Calculated properties

Task: estimate the binary-encounter-Bethe (BEB) theory on Hartree-Fock orbitals with an ωB97M-V threshold result for gaseous Ir(allyl)(CO)2 (name: (allyl)dicarbonyliridium) (remark: not checked against measurements; Hartree-Fock's electronic state may differ from DFT's).
Answer: total electron impact ionisation cross-section at 10 eV 0.336 Å², total electron impact ionisation cross-section at 12 eV 1.31 Å², total electron impact ionisation cross-section at 15 eV 3.01 Å², total electron impact ionisation cross-section at 20 eV 6.29 Å², total electron impact ionisation cross-section at 30 eV 11.9 Å² and total electron impact ionisation cross-section at 50 eV 16.8 Å²